Calculated properties

When near-interfacial V_O defect with one H atom added, a-ZrO$_2$ on a-Al$_2$O$_3$ (0.9 Å into the amorphous Al2O3 from interface 1) is calculated with HISS (remark: one site in one model; shallow levels aren't counted; the passivant doesn't stay bonded at the defect; a nearby site is lower; a lower state of another sort isn't counted; includes a wider rearrangement of the stack; its depth differs with its charge), the stable charge state q at E$_F$ = E$_V$ (amorphous ZrO$_2$) is 3 e and the defect charge state with the Fermi level at the conduction band edge of amorphous ZrO$_2$ is 0.00 e.